BaCaTa2O6 (P4/mmm, tetragonal) was studied in hybrid DFT (HSE06), where its density of states within about 0.4 eV of the Fermi level equals 0.212 states/eV per atom.
The Ir_{Cu} defect in Mg2NiCu (Fm-3m, cubic) (substituted fraction x = 1/8) was studied in SCAN+rVV10, where its density of states within about 0.4 eV of the Fermi level equals 0.447 states/eV per atom.
The Bi_{Te} defect (next to 3 Ir) in RhIr2Te6 (C2/m, monoclinic) (x_Bi = 8.33%) was studied in r²SCAN+SOC, where its density of states within about 0.4 eV of the Fermi level equals 0.345 states/eV per atom.
The Sr_{Ca} defect in Ca2RhIn3 (R-3m, rhombohedral) (substituted fraction x = 1/8) was studied in DFT (PBEsol), where its density of states within about 0.4 eV of the Fermi level equals 0.535 states/eV per atom.
Ge substituting for Al in V7Al (R-3m) (1 in 4) was studied in DFT (PBEsol), where its density of states within about 0.4 eV of the Fermi level equals 1.296 states/eV per atom.
Within hybrid DFT (HSE06), Nb substituting for Al in V3Al (Pm-3n) (25% Nb) is found to have a density of states within about 0.4 eV of the Fermi level of 0.854 states/eV per atom.
Within r²SCAN+SOC, SnPt11Al4 (Pm, monoclinic) (dopants far apart) is found to have a density of states within about 0.4 eV of the Fermi level of 0.240 states/eV per atom.
Within DFT (LDA), CdAg11Al20 (I-4m2, tetragonal) is found to have a density of states within about 0.4 eV of the Fermi level of 0.366 states/eV per atom.
Within r²SCAN+D3(BJ), the neutral V_{Y} defect in YAlSi (I41md, tetragonal) (30 atoms/cell) is found to have a density of states within about 0.4 eV of the Fermi level of 0.268 states/eV per atom.
Ca substituting for Ir (site 1 of 2) in FeIr3 (P4/mmm) (1 in 24) was studied in DFT (PBEsol), where its density of states within about 0.4 eV of the Fermi level equals 1.057 states/eV per atom, its net spin moment of the cell equals 0.002 μB and its largest spin moment on one atom equals 2.432 μB.
The neutral V_{Te} defect (site 3 of 4) in ordered Zr0.75Ti0.25Te2 (C2/m, monoclinic) (24 atoms/cell) was studied in rVV10, where its density of states within about 0.4 eV of the Fermi level equals 0.626 states/eV per atom.
Within DFT (r2SCAN), Fe substituting for Ir in Zr3Ti2Ir3 (P63/mcm) (16.7% Fe) is found to have a density of states within about 0.4 eV of the Fermi level of 0.946 states/eV per atom.
The neutral N_{i} defect in SrMg6Al2 (P4/mmm, tetragonal) (72 atoms/cell) was studied in hybrid DFT (HSE06), where its density of states within about 0.4 eV of the Fermi level equals 0.381 states/eV per atom.
Within hybrid DFT (HSE06), the neutral V_{In} defect in CoNiInSb (Pmma, orthorhombic) (32 atoms/cell) is found to have a density of states within about 0.4 eV of the Fermi level of 0.349 states/eV per atom, a spin polarisation near the Fermi level of 1.65 %, a net spin moment of the cell of 11.29 μB and a largest spin moment on one atom of 1.750 μB.
Within DFT (PBEsol), a neutral Al-on-Mn antisite (next to 6 Mn) in Hf3Mn8Al (P3m1) (36-atom cell) is found to have a density of states within about 0.4 eV of the Fermi level of 1.138 states/eV per atom and a spin polarisation near the Fermi level of 0.93 %.
Within DFT (PBEsol), the Cd_{Ga} defect in VFe6Ga (P4/mmm, tetragonal) (substituted fraction x = 1/4) (remark: doubtful) is found to have a density of states within about 0.4 eV of the Fermi level of 0.833 states/eV per atom, a spin polarisation near the Fermi level of -18.57 %, a net spin moment of the cell of 43.89 μB and a largest spin moment on one atom of 2.461 μB.